- W on Hf's site near the interface of amorphous HfO2 on monolayer WSe2, 1.8 Å into the amorphous HfO2 from interface 1, at a site bonded to 5 O: TASK (remark: one site in one model; one charge is only metastable; includes a wider rearrangement of the stack; not converged with the cell's size; the same calculation in HSE06 missed its lab check) ε(0/-1) − E_VBM (monolayer WSe2) 1.82 eV, ε(0/-2) − E_VBM (monolayer WSe2) 1.85 eV, ε(-1/-2) − E_VBM (monolayer WSe2) 1.87 eV
- rutile GeO2 (P42/mnm), Ru on Ge's site, charge +1, spin 3/2, about D2h symmetry, nucleus: O with 3 Ge at 1.87 to 1.92 Å, 4.41 Å from the atom with the most spin, mean of 8 alike: hybrid DFT (HSE06) isotropic ¹⁷O HFCC -0.29 MHz, anisotropic ¹⁷O hyperfine coupling constant b (A∥ = a + 2b) -0.28 MHz, ¹⁷O quadrupole coupling constant 7.97 MHz, η 0.06, spin-up minus spin-down electron count in the atom's Voronoi cell 0.003 electrons, integrated p spin density inside the atomic PAW sphere 0.003 electrons